At the DFT (r2SCAN) level, Sr2Pd6GaGe (C2/m) shows a mean interband ε2 from 800 to 2500 nm of 24.

At the DFT (r2SCAN) level, orthorhombic MgSeO4 (No. 64) shows a calculated least direct gap of 4.11 eV.

At the DFT (r2SCAN) level, monoclinic Rh7In3 (No. 12) shows a resistivity times mean free path along worst axis of 18.2 ×10⁻¹⁶ Ω m².

At the DFT (r2SCAN) level, orthorhombic La2AgBiS5 (No. 62) shows a nearest neighbours (Ag–S) of 2.48 Å, a nearest neighbours (Bi–S) of 2.70 Å and a nearest neighbours (La–S) of 2.94 Å.

At the DFT (r2SCAN) level, orthorhombic Ag5Au6Sb (No. 71) shows a mean Bader charge (Ag) of 0.22 e, a mean Bader charge (Au) of -0.26 e and a mean Bader charge (Sb) of 0.46 e.

At the r2SCAN+U level, triclinic K2Co(SeO4)2·2H2O (No. 2) shows a distance to the next valence band of its spin of 0.10 eV.

According to DFT (r2SCAN), rhombohedral La2Cu15Zn2 (No. 166) has a mean Bader basin volume (La) of 20.5 Å³, a mean Bader basin volume (Cu) of 13.5 Å³ and a mean Bader basin volume (Zn) of 13.3 Å³.

According to DFT (r2SCAN), Rh2IrPt (R-3m) has a plasma frequency of 8.04 eV, a rms Fermi velocity of 5.34 ×10⁵ m/s, a resistivity times mean free path of 4.47 ×10⁻¹⁶ Ω m², a lowest plasma frequency of 7.06 eV, a highest plasma frequency of 8.49 eV and a resistivity times mean free path along best axis of 3.99 ×10⁻¹⁶ Ω m².

At the r2SCAN+U level, orthorhombic La3Cr2CmV2O12 (No. 25) shows a mean electron mass of 2.40 m_e.

According to DFT (r2SCAN), monoclinic Sc3Mg2Ga4 (No. 12) has an electrons per atom (filled shells, Sc 3d) of 2.0, a band centre from the Fermi level (filled shells, Sc 3d) of -1.47 eV, an electrons per atom (filled shells, Ga 4s) of 1.2, a band centre from the Fermi level (filled shells, Ga 4s) of -6.69 eV, an electrons per atom (filled shells, Ga 4p) of 2.7 and a band centre from the Fermi level (filled shells, Ga 4p) of -2.66 eV.

At the DFT (r2SCAN) level, tetragonal BaMg2AuGa (No. 107) shows a wavelength (dip in reflectance) of 720 nm and a reflectance (dip in reflectance) of 61 %.

According to DFT (r2SCAN), triclinic MnSi4P4 (No. 1) has a magnetisation of 0.079 T and a spin polarisation at Fermi level of -100 %.